Relaxed structures from a DFT study of interstitial H near the interface of Hf0.5Zr0.5O2/SiO2 on Si(001)

They can include metastable forms and reference structures, such as a clean host or a free molecule. Learned potentials proposed many of the starting structures, and made any amorphous part.

A periodic cell (H9Hf34O260Si244Zr32, charge +1), relaxed in HSE06:
579
Lattice="10.8885 10.8885 0 -10.8885 10.8885 0 1.0861 -0.355 38.0228" pbc="T T T"
O -8.03 13.609 0.149
O 2.857 13.611 0.148
O -2.56 8.107 0.21
O -2.56 18.994 0.209
Si -1.421 9.263 0.275
Si -6.855 14.733 0.294
Si 4.033 14.734 0.294
Si -1.421 20.151 0.273
Si 1.6 1.723 0.422
Si 2.013 7.053 0.385
Si -6.777 9.387 0.439
Si 4.112 9.388 0.439
Si 1.6 12.612 0.421
Si 2.013 17.941 0.386
Si -3.677 6.968 0.506
Si -3.678 17.856 0.505
Si -1.707 3.57 0.627
Si -3.379 12.682 0.589
Si 7.509 12.682 0.588
Si -1.708 14.459 0.626
Si 0.249 8.146 1.556
Si -8.056 10.94 1.631
Si 2.833 10.941 1.631
Si 0.249 19.035 1.556
Si 3.03 5.456 1.725
Si -2.405 10.9 1.724
Si 8.484 10.9 1.723
Si -5.215 13.666 1.67
Si 5.673 13.667 1.669
Si 3.03 16.345 1.725
Si -2.573 5.383 1.812
Si -5.248 8.188 1.755
Si 5.641 8.189 1.754
Si -2.573 16.271 1.812
Si 0.107 2.758 1.859
Si 0.107 13.646 1.858
Si -1.097 6.792 3.005
Si -9.357 9.533 3.008
Si 1.532 9.533 3.007
Si -6.615 12.265 2.989
Si 4.273 12.266 2.988
Si -1.097 17.681 3.005
Si 1.563 4.155 3.074
Si -6.543 6.797 3.133
Si 4.346 6.797 3.132
Si -3.852 9.567 3.056
Si 7.037 9.568 3.056
Si 1.562 15.043 3.074
Si -1.101 1.289 3.196
Si -3.962 4.106 3.166
Si -1.101 12.178 3.197
Si -3.961 14.994 3.167
Si -2.536 2.706 4.441
Si 0.217 5.486 4.447
Si -7.973 8.188 4.392
Si -2.479 8.163 4.378
Si 2.916 8.188 4.391
Si -5.255 10.914 4.391
Si 5.633 10.914 4.391
Si -7.957 13.627 4.386
Si -2.536 13.594 4.442
Si 2.931 13.627 4.386
Si 0.217 16.375 4.447
Si -2.479 19.051 4.378
Si -5.243 5.466 4.544
Si -10.629 10.835 4.503
Si 0.26 10.835 4.502
Si -5.242 16.354 4.544
Si -1.154 4.09 5.778
Si 4.254 4.081 5.81
Si -3.828 6.834 5.81
Si 1.572 6.844 5.785
Si -6.6 9.542 5.767
Si -1.149 9.496 5.802
Si 4.288 9.542 5.766
Si -9.28 12.259 5.794
Si -3.904 12.251 5.785
Si 1.608 12.259 5.793
Si 6.985 12.251 5.785
Si -1.153 14.979 5.778
Si 4.254 14.969 5.81
Si -3.828 17.723 5.81
Si 1.571 17.732 5.786
Si -1.149 20.385 5.802
Si 0.215 2.728 7.137
Si 2.913 5.472 7.141
Si -5.224 8.191 7.143
Si 5.664 8.192 7.143
Si -2.523 10.886 7.119
Si 8.365 10.886 7.119
Si -5.248 13.617 7.146
Si 0.216 13.617 7.138
Si 5.64 13.617 7.146
Si 2.913 16.361 7.142
Si -2.493 5.448 7.169
Si 0.21 8.158 7.17
Si -7.934 10.906 7.166
Si 2.955 10.906 7.165
Si -2.493 16.337 7.17
Si 0.21 19.046 7.171
Si -1.17 1.362 8.48
Si -3.887 4.083 8.503
Si 1.562 4.116 8.495
Si -6.591 6.811 8.496
Si -1.142 6.807 8.541
Si 4.297 6.811 8.495
Si -9.315 9.53 8.504
Si -3.859 9.548 8.507
Si 1.574 9.53 8.503
Si 7.029 9.548 8.508
Si -6.572 12.268 8.53
Si -1.17 12.251 8.479
Si 4.316 12.268 8.53
Si -3.886 14.971 8.503
Si 1.563 15.004 8.496
Si -1.142 17.696 8.543
Si 2.954 2.786 9.844
Si 0.172 10.871 9.833
Si 11.059 10.87 9.834
Si 2.956 13.674 9.845
Si -5.238 5.447 9.866
Si 0.212 5.443 9.892
Si 5.65 5.447 9.866
Si -7.934 8.182 9.865
Si -2.519 8.179 9.883
Si 2.955 8.182 9.863
Si 8.369 8.18 9.884
Si -5.191 10.914 9.876
Si 5.697 10.914 9.877
Si -2.536 13.597 9.861
Si 8.351 13.597 9.86
Si 0.214 16.332 9.893
Si 1.562 1.381 11.079
Si 1.563 12.269 11.08
Si -1.201 4.086 11.202
Si -3.899 6.818 11.223
Si 1.588 6.823 11.223
Si 6.989 6.818 11.223
Si -6.531 9.537 11.204
Si 4.357 9.535 11.203
Si -1.198 14.974 11.203
Si 1.589 17.711 11.226
Si 4.318 4.108 11.276
Si -1.18 9.542 11.269
Si 9.708 9.542 11.27
Si -3.859 12.25 11.293
Si 7.03 12.25 11.294
Si 4.319 14.996 11.278
Si 0.175 2.656 12.442
Si -7.919 10.977 12.408
Si 2.968 10.974 12.408
Si 0.179 13.545 12.443
Si -2.549 5.466 12.578
Si 2.968 5.52 12.611
Si -5.204 8.183 12.637
Si 0.222 8.177 12.582
Si 5.684 8.183 12.638
Si -2.549 16.354 12.576
Si 2.969 16.407 12.616
Si 0.223 19.065 12.583
Si -2.554 10.854 12.703
Si 8.335 10.855 12.705
Si -5.21 13.622 12.664
Si 5.68 13.623 12.666
Si 1.533 4.047 13.713
Si 1.537 14.933 13.721
Si -9.219 9.609 13.75
Si 1.668 9.607 13.753
Si -1.158 6.822 13.932
Si -6.609 12.208 13.934
Si -1.102 12.215 13.937
Si 4.281 12.204 13.931
Si 9.786 12.217 13.94
Si -1.157 17.708 13.932
Si -3.875 15.017 14.029
Si 7.015 15.018 14.034
Si -6.631 6.928 14.056
Si 4.254 6.927 14.055
Si -3.883 9.484 14.153
Si 7.008 9.482 14.155
Si 2.622 2.525 15.074
Si 0.048 5.188 15.068
Si 2.627 13.404 15.078
Si 0.045 16.072 15.069
Si 0.566 0.191 15.17
Si -2.159 2.98 15.201
Si -7.605 8.783 15.222
Si 3.285 8.785 15.225
Si -5.788 10.408 15.233
Si 5.103 10.407 15.233
Si 0.563 11.078 15.17
Si -2.163 13.864 15.194
Si -5.028 5.778 15.325
Si 5.858 5.775 15.32
Si 8.244 7.849 15.469
Si -2.645 7.854 15.467
O 1.566 1.402 15.613
O 1.566 12.284 15.615
O -1.043 4.096 15.681
O -1.047 14.978 15.679
O -3.819 6.772 15.789
O 7.065 6.77 15.78
H 0.831 5.813 16.157
H 0.826 16.7 16.157
O 3.043 3.335 16.421
O 3.063 14.194 16.431
O -2.719 13.104 16.533
O 8.18 13.12 16.548
O 0.325 10.261 16.581
H -5.507 10.833 16.635
H 5.381 10.835 16.635
O 0.328 21.149 16.574
O 5.125 5.412 16.732
O 2.509 8.676 16.705
O 5.126 16.3 16.735
O 2.505 19.554 16.695
O -1.965 8.122 16.955
O -1.972 18.996 16.958
Si 1.302 9.384 17.545
Si 1.301 20.264 17.54
O -4.401 14.469 17.94
Si 2.591 3.4 17.967
O -0.845 5.955 18.013
Si -3.022 13.631 18.027
Si 7.876 13.647 18.041
Si 2.591 14.281 17.971
O 6.494 14.48 17.956
O -0.847 16.827 18.008
O 1.079 4.019 18.113
Si 5.316 4.67 18.14
O 1.074 14.891 18.083
Si 5.313 15.563 18.146
Si -1.092 7.544 18.198
Si -1.09 18.418 18.198
O 0.348 19.154 18.23
O 0.357 8.269 18.25
O -1.648 3.515 18.537
O -1.655 14.384 18.515
O 3.83 4.224 18.644
O -8.227 12.812 18.594
O 2.646 12.813 18.625
O 3.83 15.106 18.647
Si -0.379 15.407 18.643
Si -0.376 4.539 18.664
O -8.908 10.274 18.705
O 1.969 10.274 18.725
O -3.426 12.424 19
O 7.479 12.435 19.01
O -4.976 5.615 19.327
O 5.921 5.603 19.322
Si -8.819 11.659 19.536
O -1.849 7.8 19.644
Si 2.055 11.659 19.563
O -1.859 18.66 19.64
O 0.565 1.263 19.92
O -4.265 10.112 20
O 6.66 10.116 19.994
O 0.551 12.137 19.962
O -0.156 4.813 20.24
O -0.153 15.647 20.221
Si -3.383 11.46 20.276
Si 7.537 11.467 20.282
O -1.791 11.132 20.462
O 9.124 11.154 20.481
Si -4.509 5.24 20.829
Si -4.507 16.122 20.828
O -7.954 11.496 20.888
O 2.918 11.483 20.914
Si -0.497 1.036 21.084
O -3.066 4.582 21.097
Si -0.554 11.934 21.089
O -3.055 15.493 21.104
Si -1.677 8.025 21.242
Si -1.673 18.91 21.232
H 1.18 7.533 21.288
Hf -4.884 8.834 21.342
Hf 6.014 8.842 21.319
O -4.491 6.715 21.532
O 6.356 6.703 21.536
O -5.574 15.062 21.48
O 5.297 15.097 21.491
O -0.387 8.85 21.613
O -0.498 19.861 21.609
O 3.293 5.754 21.666
O -3.817 12.117 21.678
O 7.073 12.108 21.681
O 3.254 16.665 21.728
Zr -1.177 4.48 21.835
O 4.136 8.265 21.807
Zr -1.156 15.394 21.826
O -0.852 2.428 21.911
O -6.726 8.251 21.934
O -0.878 13.324 21.922
O -2.989 8.647 22.05
O 7.87 8.601 22.047
O -1.575 6.613 22.09
O 1.597 7.623 22.149
O -1.548 17.512 22.102
O 2.866 3.165 22.201
Si 3.922 4.361 22.233
O 2.887 14.047 22.223
O 1.565 18.601 22.204
Si 3.907 15.283 22.252
O 0.145 0.299 22.38
Si 3.141 7.168 22.387
O 0.002 11.159 22.404
Si 3.03 18.097 22.425
O -5.475 10.288 22.627
O 5.396 10.281 22.622
Hf -7.75 11.944 22.796
Hf 3.151 11.956 22.812
O 0.403 4.826 23.17
O 0.397 15.686 23.186
Zr 0.697 20.134 23.162
Zr 0.629 9.351 23.275
O 2.533 9.946 23.295
O -8.295 9.987 23.318
Zr -3.3 6.661 23.377
Zr -3.294 17.553 23.363
Hf -4.316 11.77 23.572
Hf 6.591 11.759 23.573
O -6.011 12.842 23.61
O 4.902 12.84 23.617
O 1.56 12.714 23.715
O 1.592 1.844 23.756
O 3.845 4.638 23.877
O -4.413 5.044 23.875
O 3.849 15.506 23.906
O -4.419 15.937 23.865
Hf -0.448 1.568 23.983
O -2.028 4.89 23.97
O 3.336 7.246 24.028
Hf -0.482 12.485 23.997
O -2.49 12.896 24.047
O 8.412 12.888 24.037
O -2.033 15.789 23.976
O -5 7.636 24.1
O 5.859 7.639 24.089
O 3.356 18.116 24.096
Hf 1.849 3.848 24.208
Zr -6.449 9.223 24.181
Zr 4.446 9.238 24.194
Hf 1.849 14.729 24.217
O 0.595 7.847 24.674
O 0.584 18.735 24.721
Zr -0.469 6.028 24.786
O -2.147 7.467 24.835
O -0.245 10.648 24.799
O 10.634 10.657 24.795
Zr -0.458 16.93 24.784
O -2.168 18.358 24.834
O -4.645 10.186 24.943
O 6.232 10.178 24.945
Hf 5.053 5.94 25.048
Hf 5.043 16.836 25.044
O -7.174 11.228 25.13
O 3.696 11.212 25.079
Zr -3.388 14.538 25.074
Zr 7.51 14.521 25.074
O 0.116 3.099 25.297
O 0.12 13.972 25.308
O 1.391 5.507 25.484
O 1.394 16.381 25.491
O -4.323 12.603 25.569
O 6.583 12.588 25.572
Zr -6.356 13.096 25.777
Zr 4.548 13.104 25.765
O 2.707 3.04 25.934
O 2.706 13.89 25.93
O -5.31 14.936 25.976
O 5.585 14.922 25.978
Hf 2.14 7.325 26.086
O -7.183 8.784 26.087
O 3.687 8.779 26.07
Hf 2.152 18.22 26.069
O -4.177 6.282 26.375
O 6.707 6.283 26.373
O 3.751 6.073 26.553
O -2.264 9.772 26.58
O 8.627 9.772 26.587
O 3.764 16.945 26.568
O -1.084 6.018 26.664
O -1.094 16.903 26.658
Hf -2.582 7.596 26.849
Hf 8.31 7.596 26.845
Hf 10.539 10.461 26.845
Zr -4.068 10.652 26.82
Zr 6.834 10.652 26.824
O 1.47 0.798 26.919
O 1.257 9.128 26.925
Hf -0.367 10.455 26.881
O 1.461 11.674 26.917
O 1.273 20.026 26.935
O -2.896 3.765 26.967
Zr -7.866 10.48 26.981
Zr 3.016 10.484 26.97
O -2.902 14.654 26.969
O -0.944 1.489 27.114
O -0.95 12.373 27.111
Hf 0.931 2.735 27.209
Hf 0.936 13.618 27.224
O -6.173 11.789 27.4
O 4.702 11.78 27.374
O -4.354 8.814 27.626
O 6.527 8.813 27.621
Zr -4.383 4.938 27.956
Zr -4.381 15.827 27.959
O 1.897 6.885 28.107
O -0.927 7.938 28.109
O 1.902 17.779 28.107
O -0.924 18.819 28.104
O -3.609 12.046 28.232
O 7.273 12.048 28.235
O -0.495 3.938 28.262
O -0.494 14.823 28.258
O 2.254 3.769 28.383
O 2.26 14.663 28.379
Hf -2.01 13.411 28.462
Hf 8.882 13.41 28.462
O -5.969 14.566 28.509
O 4.921 14.559 28.509
Zr 3.364 5.474 28.563
O -2.859 6.19 28.601
Zr 3.359 16.379 28.564
O -2.86 17.078 28.603
Hf -0.928 5.873 28.833
Hf -0.926 16.765 28.825
O -5.676 6.413 28.911
O 5.209 6.413 28.903
O 2.767 9.719 28.939
O -0.273 10.345 28.94
O 10.617 10.344 28.93
O -8.117 9.719 28.958
Zr 0.822 8.52 29.062
Zr 0.821 19.415 29.057
Zr -5.276 12.786 29.272
Zr 5.611 12.791 29.274
O 0.912 1.879 29.433
O 0.92 12.767 29.422
Hf -5.105 8.344 29.467
Hf 5.78 8.344 29.462
O -3.585 14.367 29.478
O 7.306 14.371 29.477
O -5.474 10.477 29.698
O 5.406 10.473 29.689
O -7.146 12.402 29.956
O 3.741 12.4 29.952
O 0.189 6.942 30.192
O 0.187 17.83 30.189
Hf 2.354 2.966 30.281
O -1.625 12.77 30.339
O 9.255 12.77 30.34
Hf 2.36 13.861 30.278
O 2.902 5.102 30.436
O 2.9 15.986 30.441
O -3.501 8.22 30.46
O 7.382 8.223 30.459
Hf -7.265 10.374 30.596
Hf 3.615 10.371 30.586
Zr 0.003 11.392 30.671
Zr 10.886 11.383 30.663
O -1.33 4.673 30.82
O -1.332 15.557 30.818
O -6.457 8.491 30.973
O 4.422 8.489 30.963
O 0.899 9.37 30.966
O 0.887 20.256 30.968
O -5.038 13.405 31.325
O 5.85 13.407 31.323
Zr 7.927 14.149 31.493
Zr -2.963 14.15 31.495
O 1.971 0.863 31.672
O 1.064 3.699 31.73
O 1.973 11.754 31.671
O 1.061 14.579 31.726
Si -0.299 4.512 32.044
Si -3.16 8.424 32.023
Si 7.723 8.425 32.022
Si -0.3 15.395 32.04
O 3.511 3.387 32.135
O 3.51 14.274 32.137
O -3.801 4.955 32.171
Hf 0.287 7.875 32.239
O -3.803 15.843 32.171
Hf 0.281 18.759 32.234
O 2.414 7.221 32.336
O -1.699 7.867 32.273
O 2.413 18.108 32.336
O -1.706 18.752 32.273
O -3.402 9.972 32.392
O 7.481 9.972 32.393
O -0.997 11.021 32.373
O 9.886 11.02 32.37
Zr 2.527 5.193 32.558
Si -6.055 13.497 32.599
Si 4.835 13.498 32.6
Zr 2.523 16.079 32.558
O 0.354 5.826 32.699
O -3.072 12.61 32.709
O 7.812 12.611 32.71
O 0.354 16.709 32.694
O 6.521 7.615 32.849
O -7.667 9.851 32.764
O 3.225 9.853 32.758
O -4.36 7.615 32.852
O 4.752 5.974 33.041
Hf -6.817 7.966 33.043
Hf 4.074 7.968 33.04
Si -2.471 11.153 33.019
Si 8.415 11.154 33.018
O -6.621 12.013 32.961
O 4.271 12.014 32.964
O 4.755 16.864 33.044
Si -8.132 11.373 33.068
Si 2.762 11.375 33.066
O -1.102 3.608 33.158
Si -4.488 5.966 33.194
Si 6.398 5.966 33.193
O -1.103 14.494 33.157
O -5.457 14.209 33.934
O 5.433 14.212 33.934
O 0.304 8.729 34.021
O 0.302 19.612 34.018
O 1.934 0.791 34.385
O 1.937 11.68 34.383
O 2.453 5.244 34.505
O 2.452 16.131 34.505
O -3.681 5.856 34.601
O -2.628 10.972 34.636
O 8.259 10.972 34.635
O -3.684 16.746 34.6
Si -0.888 3.446 34.821
Si -0.888 14.334 34.82
O 3.43 7.651 34.893
O 3.427 18.538 34.896
O 0.635 2.887 35.163
O 0.634 13.775 35.162
O -1.612 7.468 35.336
O -2.082 13.401 35.333
O 8.807 13.401 35.332
O -1.615 18.357 35.335
O 3.492 2.538 35.412
O -1.242 4.916 35.375
O 3.492 13.428 35.411
O -1.245 15.804 35.372
Si 1.966 1.951 35.531
Si 2.463 6.495 35.534
Si -0.125 8.154 35.459
Si 1.967 12.839 35.53
Si -5.772 13.689 35.466
Si 5.116 13.691 35.466
Si 2.46 17.382 35.535
Si -0.127 19.04 35.457
Si -2.387 6.067 35.574
O -4.678 12.473 35.6
O 6.211 12.475 35.6
Si -2.389 16.956 35.573
Si -3.068 12.147 35.654
Si 7.821 12.148 35.654
O 0.955 7.009 35.814
O 0.952 17.894 35.814
O -0.077 9.23 36.7
O -5.449 14.689 36.711
O 5.439 14.691 36.711
O -0.077 20.117 36.698
O 1.884 1.256 36.989
O 2.889 5.925 36.99
O 1.885 12.145 36.987
O 2.886 16.811 36.991
O -3.008 6.004 37.068
O -3.009 16.891 37.067
H 5.843 9.606 37.25
O -2.729 11.7 37.154
O 8.16 11.7 37.154
H -0.153 3.634 37.313
H -5.046 9.605 37.25
H -0.153 14.521 37.312
O -6.777 7.904 37.984
O 4.112 7.905 37.985
